Computed values

Pb3ZnSe4 (space group P3m1); WC; directional harmonic mean hole mass ⟨1/mh*⟩⁻¹ 0.524 mₑ
PtNiGeSi (space group Pm), +3% isotropic strain within the (001) plane; PBE; DOS within ~0.2 eV of EF 0.331 states/eV per atom; strain energy per atom 17.15 meV/atom; mean in-plane stress σ∥ (positive = tensile) 6.004 GPa
BN, sheet, +2.4% in-plane biaxial strain; PET-OMat-S+D3(BJ) (machine-learned potential) (remark: without LO-TO splitting); highest-frequency Γ mode without LO–TO splitting 1224 cm-1
Cu2CdSnO4 (space group P4mm); optB88-vdW (remark: doubtful: it includes the strain energy of another functional's geometry); ΔEf -0.80 eV per atom
SnCd3Se2Te2 (space group P4mm), +3% (001) biaxial strain, out-of-plane dimension fixed; rev-vdW-DF2; DOS within ~0.2 eV of EF 0.249 states/eV per atom; strain energy per atom 16.50 meV/atom; mean in-plane stress σ∥ (positive = tensile) 3.204 GPa
K4ZnP2 (space group R-3m), +1% isotropic strain within the (0001) plane; HSE06@PBE; theoretical direct gap Eg,dir 1.601 eV
Nb3Mo5N8 (space group Cm), +0.8% uniaxial strain along [100]; PBE; distance from nitrogen to the furthest atom in its first coordination sphere 2.241 Å; mean lateral strain ε_lat -0.215 %
VI2 (space group P-3m1); LDA (remark: doubtful); me* 0.72 mₑ
YTeI, sheet, on the lattice of BiTeI; PW91 (remark: doubtful); conduction band minimum below the vacuum level 4.18 eV
Sn3GeO8 (space group Pmmm); PBEsol; directional harmonic mean hole mass ⟨1/mh*⟩⁻¹ 1.515 mₑ
SnGeTe2 (space group R-3m), -0.8% isotropic strain within the (0001) plane; r2SCAN; strain perpendicular to the (0001) plane 0.676 %
Al4PAs3 (space group Pmm2), lattice parameters set to Ga4PAs3 values; r2SCAN; theoretical band-gap energy 1.65 eV